{"compound": "Ca2Au7Ge2 (calcium gold germanide)", "space_group": "C2/m", "method": "r2SCAN meta-GGA", "average Bader charge of Ca [e]": 1.47, "average Bader charge of Au [e]": -0.50, "average Bader charge of Ge [e]": 0.29}
{"compound": "Cs2H2Cl3F", "space_group": "Fmm2", "method": "r2SCAN+rVV10", "formation energy from the elements [eV per atom]": -1.76}
{"compound": "LaBiGeO5", "space_group": "Pbca", "method": "r2SCAN shifted to the HSE06 gap + spin-orbit coupling", "refractive index n (λ → ∞)": 2.01, "electronic dielectric constant": 4.06, "RI at 589 nm": 2.07, "long-wavelength birefringence": 0.018, "Δn(589 nm)": 0.019, "Abbe number (ν_d)": 27}
{"compound": "Mg7Au2Ga", "space_group": "P3m1", "method": "r2SCAN meta-GGA", "second-order elastic constant C11 [GPa]": 92.2, "second-order elastic constant C12 [GPa]": 50.5, "second-order elastic constant C13 [GPa]": 30.5, "second-order elastic constant C33 [GPa]": 103, "second-order elastic constant C44 [GPa]": 23.0, "second-order elastic constant C14 [GPa]": -6.2}
{"compound": "intermetallic V3Ru", "space_group": "Immm", "method": "r2SCAN meta-GGA", "worst-axis ρ_0λ [×10⁻¹⁶ Ω m²]": 9.49}
{"compound": "PdP4F12", "space_group": "I-43m", "method": "r2SCAN+rVV10", "average atomic basin volume of palladium from Bader analysis [Å³]": 24.3, "average atomic basin volume of phosphorus from Bader analysis [Å³]": 9.9, "average atomic basin volume of fluorine from Bader analysis [Å³]": 16.2}
{"compound": "RbNaMnBr4 (rubidium sodium manganese bromide)", "space_group": "P21/m", "method": "r2SCAN+U+rVV10", "distance to the convex hull [meV per atom]": 60, "density [g/cm^3]": 3.56}
{"compound": "MgCu2Zn3", "space_group": "P63/mmc", "method": "r2SCAN meta-GGA", "absorptive part of the interband relative permittivity at 3 eV": 10, "absorptive part of the interband relative permittivity at 5 eV": 3.6}